Simulation summary

crystal  symmetry  case  theory  remark  result
amorphous indium gallium zinc oxide with an atomic ratio of In:Ga:Zn = 1:1:2  -  O atom (bonded to 3 In and 1 Ga; 3.45 Å from the defect) at an O vacancy holding one H (charge -1; as H on metal; the missing O was bonded to 1 Ga and 2 Zn; nearest metals Zn at 1.6 Å, Zn at 1.9 Å, Ga at 2.0 Å, Zn at 2.9 Å and Ga at 3.3 Å)  HSE06 on r²SCAN geometries  such values missed their lab check; a learned potential made the glass; it may ionize in a larger cell; metals trap two of the electrons, and in HSE06 such forms are almost never as stable as charge +1  C_Q(¹⁷O) 3.14 MHz
first transition state for Hf–O bond cleavage in Hf(OH)<sub>3</sub>-OHf(OH)<sub>3</sub> (HfO<sub>2</sub> cluster model) by HBr in water  -  3 further explicit waters, etchant at 1 mol/L, its parts already together, a path on which the metal first binds the new group; at this point: Hf-Br forms  B3LYP-D4/C-PCM  -  Hf–O_LG distance (LG: leaving group) 2.118 Å; imaginary frequency (absolute value) 39 1/cm; Hf-Br distance (forming bond) 3.759 Å; attack angle relative to the bond to the leaving group 57 deg
Ta  Im-3m  H migration by the interstitial mechanism, path: the lowest for long-range travel  RPBE  the same calculation in PBEsol missed its lab check  migration volume ΔV<sub>m</sub> = ∂E<sub>m</sub>/∂P 0.1 Å3; lowest slope of migration energy vs. tensile biaxial strain in the (110) plane among hop orientations -33 meV/%; maximum ∂E<sub>m</sub>/∂ε<sub>biax</sub> over orientations, (110) plane, tensile strain positive 5 meV/%; minimum strain derivative of the migration barrier over orientations, uniaxial stress along [100] (tensile strain positive) -17 meV/%; upper limit over orientations of the slope of hopping barrier versus tensile strain, uniaxial loading along [100] 8 meV/%
zero-bias MIM junction of FE Hf<sub>0.5</sub>Zr<sub>0.5</sub>O<sub>2</sub>(111) (Pca2_1) with Ru(0001) on both sides  -  6 cation planes thick, ordered alloy, hcp Ru strained to fit the film, abrupt single-domain model, polarization counted from cubic fluorite, with 1/4 O added for each outermost cation at its top interface, at the bottom electrode  TASK on r²SCAN+rVV10 geometries  the same calculation in r2SCAN+rVV10 missed its lab check; includes any change in the interface's bonding  ΔΦ<sub>B</sub> for electrons (P away from electrode − P toward electrode) -0.22 eV
SiBr<sub>3</sub>CH<sub>3</sub>/Mo(110) adsorption system  -  -  RPBE//rev-vdW-DF2  the same calculation in rev-vdW-DF2 missed its lab check  E<sub>ads</sub> (negative if bound) 0.31 eV; energy of formation from CH<sub>4</sub>(g), SiH<sub>4</sub>(g), HBr(g) and H<sub>2</sub>(g) -1.55 eV
gaseous RuOF4  -  name: tetrafluorooxoruthenium  ωB97M-V//ωB97X-D3(BJ)  not checked against measurements; unsure, as CCSD(T) disagrees; a ground state's spin is unsure  anion vertical electron detachment energy (VEDE) 5.11 eV
alpha-Al2O3  R-3c  N on O's site, in its lowest form at each charge  r²SCAN  not checked against measurements  charge-state transition level (0/-) referenced to the VBM 2.22 eV; pressure coefficient of the (0/-1) transition level relative to the valence band maximum 5 meV/GPa; pressure dependence of the (0/-1) level depth below E<sub>C</sub>, d(E<sub>C</sub> − E<sub>T</sub>)/dP 44 meV/GPa
Σ7 (0001) twist grain boundary in hcp Zr  -  -  r²SCAN  this method missed its lab check; may include another fault beside the boundary  E<sub>GB</sub> 0.341 J m⁻²; ΔV/A 0.04 Å
reaction Me-amd* → CH3NC(CH3)NCH2* + H* on Ir(111)  -  Me-amd: N,N'-dimethylacetamidinate  optB88-vdW//rev-vdW-DF2  not checked against measurements  ΔE<sub>rxn</sub> (species adsorbed separately) -0.25 eV
Ge(111), with one H on each top Ge atom  -  -  r²SCAN on r²SCAN+rVV10 geometries  -  ε<sub>∞</sub>,⊥ (thin-slab center, field along the surface normal) 12.7
pseudomorphic Au on bare TaC(100)  -  -  rev-vdW-DF2  the same calculation in r2SCAN+rVV10 missed its lab check on wetting  ΔE per atom for adding monolayer 1 from unstrained bulk metal (< 0 for wetting) 0.46 eV; incremental formation energy per atom of layer 2 vs. unstrained bulk metal -0.11 eV; incremental formation energy per atom of layer 3 vs. unstrained bulk metal -0.03 eV; formation energy of the first monolayer per unit area, from the bulk metal and the bare substrate 0.74 J m⁻²; binding energy per atom of the first monolayer relative to free atoms (positive = bound) 2.91 eV
(benzene)(1,3-cyclohexadiene)ruthenium adsorbed on hydroxylated monoclinic ZrO2(-111), with 4.5 bridging OH per nm²  -  molecular adsorbate, areal density 0.75 nm⁻²  ωB97M-V//r²SCAN+rVV10  not checked against measurements  adsorption energy E<sub>ads</sub> (negative = exothermic) -1.06 eV
β-Si<sub>3</sub>N<sub>4</sub>(0001) surface with 6.0 NH<sub>2</sub> and 6.0 NH groups per nm²  -  Si atom (in C4H13N2Si; bonded to H and 2 N, and to N of the surface) of the adsorbed product of the step N-H* + SiH(NMe2)3 → N-SiH(NMe2)2* + HNMe2, surface concentration Γ = 0.67 nm⁻²  r²SCAN ΔSCF on r²SCAN+rVV10 geometries  not checked against measurements; the product may have lower forms  core-level Si 2p3/2 binding-energy shift (relative to Si bonded to H and 3 N in gaseous SiH(NMe2)3) -1.04 eV; initial-state part of the Si 2p3/2 shift (relative to Si bonded to H and 3 N in gaseous SiH(NMe2)3) -0.10 eV; final-state (screening) part of the Si 2p3/2 shift (relative to Si bonded to H and 3 N in gaseous SiH(NMe2)3) -0.94 eV
reaction NH* → H* + N* on N/Ti-terminated TiN(100)  -  -  harmonic transition-state theory on r²SCAN+rVV10//rev-vdW-DF2  the same calculation in rev-vdW-DF2 missed its lab check on barriers  lg(k<sub>fwd</sub>/s⁻¹) at 200 °C -13.3; lg(k<sub>fwd</sub>/s⁻¹) at 300 °C -8.8; lg(k<sub>fwd</sub>/s⁻¹) at 400 °C -5.7; 300 °C reverse rate constant per site at unit coverages, log10(k/s⁻¹) 4.2
180° wall between polar domains on the (31-40) plane of wurtzite CdSe  -  kinked IDB*, kink spacing 3½ cells, migrating by kink motion, +3% biaxial strain perpendicular to the polar axis  PBEsol  not checked against measurements  domain wall formation energy (DWE) 77.7 mJ/m²; domain-wall migration barrier per unit area 36.1 mJ/m²; domain-to-domain polarization change, ΔP 90.6 μC/cm2
amorphous SiO<sub>2</sub> with 4.1 OH/nm²  -  reaction O-H* + Ru(tmm)(CO)3 → O-Ru(CO)3(tmm·H)* (Ru(tmm)(CO)3 = tricarbonyl(trimethylenemethane)ruthenium) at a full inhibitor layer of butylphosphonic acid (bound by BuPO3H2 + OH* → PC4H10O3* + H2O; 3.4 per nm²), less one molecule per cell,, supercell area 1.45 nm², p<sub>gas</sub> = 10 Pa  transition-state theory on HSE06-D3(BJ)//r²SCAN+rVV10  not checked against measurements; one patch of a glass that a learned potential made; the product can fall back, so it assumes a further step that takes 1 s; the slab has a lower form; with estimated vibrations  log10(net TOF / s⁻¹) at 150 °C, without competing reactions -17.5; log10(net TOF / s⁻¹) at 250 °C, without competing reactions -16.9; log10(net TOF / s⁻¹) at 350 °C, without competing reactions -16.5